We ran SevenNet-0 (machine-learned potential) on Sc3CoZn2 (P4/mmm) (remark: without LO-TO splitting) and found that its highest zone-center phonon is 207 cm⁻¹. When Co<sub>5</sub>Cu<sub>2</sub> (Immm) is calculated with EAM (force field) (remark: without LO-TO splitting), the highest zone-center phonon is 301 cm⁻¹. When MgBiS<sub>2</sub>Br (C2/m) is calculated with PET-OMat-S (machine-learned potential) (remark: without LO-TO splitting), the highest zone-center phonon is 319 cm⁻¹. When Sn<sub>2</sub>Ge<sub>3</sub>C (Imm2) is calculated with PBEsol (remark: without LO-TO splitting), the highest zone-center phonon is 622 cm⁻¹.